Simulation summary

Calculations on trigonal bismuth cobalt fluoride (BiCo2F9) [P321] with AM05 yield a density of states within about 0.4 eV of the Fermi level of 0.583 states/eV per atom, a spin polarisation near the Fermi level of -75.36 % and a largest spin moment on one atom of 2.985 μB.
Calculations on hexagonal Ta5Ni intermetallic [P63/mmc] with OFR2 yield a density of states within about 0.4 eV of the Fermi level of 0.900 states/eV per atom.
Calculations on La4Ni3PtO10 [P-1] with GGA-PBEsol yield a density of states within about 0.4 eV of the Fermi level of 0.218 states/eV per atom, a spin polarisation near the Fermi level of -31.70 % and a largest spin moment on one atom of 1.264 μB.
With HSE, we obtain for hexagonal nickel hafnium germanide (Ni6HfGe4) [P-6m2] a density of states within about 0.4 eV of the Fermi level of 0.347 states/eV per atom.
With TM, we obtain for C4H12AgN2O6 [C2/c] a density of states within about 0.4 eV of the Fermi level of 0.109 states/eV per atom.
Calculations on monoclinic indium gallium arsenide (In2GaAs3) [C2/m] (at 4 GPa) with r2SCAN-L yield a density of states within about 0.4 eV of the Fermi level of 0.276 states/eV per atom.
Calculations on hexagonal Sc5Sb3S [P63/mcm] with GGA-PBEsol yield a density of states within about 0.4 eV of the Fermi level of 0.702 states/eV per atom.
Calculations on orthorhombic MnFeSn intermetallic [Pnma] (-1.2% biaxial strain in the (001) plane) with r²SCAN yield a density of states within about 0.4 eV of the Fermi level of 0.551 states/eV per atom, a spin polarisation near the Fermi level of -28.57 % and a largest spin moment on one atom of 3.300 μB.